{"compound": "Bi3O4Br", "space_group": "P4/mmm", "method": "PBEsol", "static dielectric constant ε0": 34.2}
{"compound": "Al₅InAs₆", "space_group": "P3̄1m", "method": "HSE06", "theoretical band gap [eV]": 0.00}